With HISS, we obtain for an interstitial H atom adjacent to C on the O site in monoclinic Ga2O3 (on the O site with 3 Ga neighbours at a mean 1.91 Å, net spin 0 μB at charge +3 and 1 μB at charge +2, in a metastable form at charge +3) (remark: it has rearranged away from the named sites; one charge is never the lowest (negative U); such values missed their lab check) a vertical optical emission energy, conduction band to defect, charge +3 before capture of 1.23 eV and a vertical optical ionization energy, electron to the conduction band, initial charge state +2 of 4.59 eV. With HISS, we obtain for Ni on the Ti site in anatase TiO2 (net spin 1 μB at charge -1 and 2 μB at charge -2) (remark: a lower electronic state was found; the host also self-traps holes; such values missed their lab check) an E_em for hole capture at q = -2 (vertical, if radiative) of 0.47 eV and a vertical photoionization energy for hole emission from charge state -1 of 3.22 eV.